DFT-LDA gives Fe3Al2Si in P-3m1 (+2% biaxial strain in the (0001) plane) a mean density of states in a window of roughly ±0.2 eV centred on E_F of 0.905 states/eV per atom, a spin polarization near E_F of -44.80 % and a largest local spin magnetic moment μ_spin of 0.438 μ_B. LAK gives ZrPdCuTl in F-43m a mean density of states in a window of roughly ±0.2 eV centred on E_F of 0.348 states/eV per atom and an average v_F of 5.205 10⁵ m/s. r2SCAN meta-GGA gives Fe3B2 in P4/mbm, #127 (external pressure of 6 GPa) a mean density of states in a window of roughly ±0.2 eV centred on E_F of 0.416 states/eV per atom, a spin polarization near E_F of -22.66 % and a largest local spin magnetic moment μ_spin of 2.537 μ_B. DFT (PBEsol) gives TaCu2 in Immm, #71 a mean density of states in a window of roughly ±0.2 eV centred on E_F of 0.389 states/eV per atom and an average v_F of 4.678 10⁵ m/s. HSE06 hybrid DFT predicts that PtFe4Ni3 in C2, #5 (uniaxial [100] strain of +3%) has a mean density of states in a window of roughly ±0.2 eV centred on E_F of 0.296 states/eV per atom, a spin polarization near E_F of -32.11 % and a largest local spin magnetic moment μ_spin of 3.315 μ_B. HSEsol+SOC predicts that Sc2SiSe in R-3m has a mean density of states in a window of roughly ±0.2 eV centred on E_F of 0.152 states/eV per atom and an average v_F of 6.560 10⁵ m/s. DFT-LDA gives V7Cr in I4/mmm, #139 a mean density of states in a window of roughly ±0.2 eV centred on E_F of 1.609 states/eV per atom. HSE06 hybrid DFT gives Zr6SiAs2 in P-62m a mean density of states in a window of roughly ±0.2 eV centred on E_F of 0.243 states/eV per atom. HSE06 hybrid DFT predicts that CoCuSn in I4mm, #107 (external pressure of 8 GPa) has a mean density of states in a window of roughly ±0.2 eV centred on E_F of 0.468 states/eV per atom, a spin polarization near E_F of -54.54 % and a largest local spin magnetic moment μ_spin of 1.655 μ_B. OFR2 predicts that In2AgAu3Sn3 in P3m1 (+4.5% shear strain between [11-20] and [0001]) (remark: doubtful) has a mean density of states in a window of roughly ±0.2 eV centred on E_F of 0.305 states/eV per atom. HSEsol+SOC predicts that B8 AlAs (+2% [0001] uniaxial strain, lateral dimensions fixed) has a mean density of states in a window of roughly ±0.2 eV centred on E_F of 0.167 states/eV per atom, an average v_F of 6.626 10⁵ m/s, an E_strained − E_unstrained of 3.638 meV atom⁻¹ and a uniaxial stress (+ tensile, − compressive) of 3.408 GPa. r2SCAN meta-GGA gives Fe4Ag3Pt2 in Imm2, #44 a mean density of states in a window of roughly ±0.2 eV centred on E_F of 0.620 states/eV per atom, a spin polarization near E_F of -60.39 % and a largest local spin magnetic moment μ_spin of 3.241 μ_B.